Calculated properties

With G0W0 with spin-orbit coupling, we obtain for BeCdS2 (Pna21) a computed band-gap energy of 4.1 eV.
Calculations on In2SbAs (Pna21) with r2SCAN+rVV10 yield a net magnetization of 0.0 Bohr magnetons per atom.
With r2SCAN, we obtain for a (01-15) slab of ZrHf2YN4 (R-3m) a surface energy γ of 1.9 J/m^2.
Calculations on TaTiTe4 (P2/m) with r2SCAN+rVV10 yield a volume per atom of 27 Å³/atom.